Computed values

| Crystal | Space group | Method | μ_orb of Pt (spins ∥ b) [μ_B] | Platinum orbital moment m_orb for S ∥ a [μ_B] |
|---|---|---|---|---|
| Pt2Ni5Nb | Pbam | r2SCAN + SOC | 0.034 | 0.029 |